Computed values

compound	space group	case	method	e²Qq/h (¹⁴N) [MHz]	Voronoi spin population of the atom [electrons]
wurtzite gallium nitride	#186	Ge–Mn defect pair (Ge_Ga–Mn_Ga), charge 0, spin 5/2, about C1 symmetry, nucleus: N with 1 Ge at 1.83 Å, 2 Ga at 1.94 to 1.95 Å and 1 Mn at 2.11 Å, 2.11 Å from the atom with the most spin	r²SCAN on HSE06 geometries	-1.90	0.069